DFT results

| Compound | Symmetry | System | Functional | Energy to give off O2 [eV per molecule] | Mass that the first step gives off as O2 [%] |
|---|---|---|---|---|---|
| orthorhombic Ag₂Ti₂VO₆(PO₄) | Pna2₁ | species: O2 | r²SCAN+rVV10 | 2.13 | 2.3 |